First-principles data

single Co atom on free-standing ML 1T-SnS2 with a top-bottom S vacancy pair at the shortest possible separation by r2SCAN+rVV10 (remark: not checked against measurements) => barrier to pass through the sheet from where it lands 1.56 eV